| Formula | Symmetry | System | Theory | Remark | Electron-wind coefficient K, the wind's effective charge times the resistivity (negative if pushed along the electron flow) (current along the jump) [μΩ cm] |
|---|---|---|---|---|---|
| CuAl2 | I4/mcm | jump of one host Al atom into a neighboring Al vacancy, 3.07 Å jump with fractional vector -0.32, 0, -0.5 | LAK + a wind-force scattering model | the same calculation in r2SCAN missed its lab check | -106 |
| AlZr | Cmcm, no. 63 | single Zr self-diffusion hop by the vacancy mechanism, jump distance 4.27 Å, fractional displacement (0, 0, 1) | PBEsol + a wind-force scattering model | the same calculation in r2SCAN missed its lab check; may depend on the cell's size; its sign is often wrong in transition metals | -327 |
| hafnium monosilicide | Pnma, no. 62 | single Hf self-diffusion hop by the vacancy mechanism, jump distance 3.33 Å, fractional displacement (-0.35, 0.5, 0.25) | RPBE + a wind-force scattering model | the same calculation in r2SCAN missed its lab check; its sign is often wrong in transition metals | -91 |
| Al | Fm-3m | jump of one solute Ir atom into a neighboring Al vacancy, 2.83 Å jump with fractional vector 0, 0.5, 0.5 | r²SCAN + a wind-force scattering model | this method missed its lab check | -650 |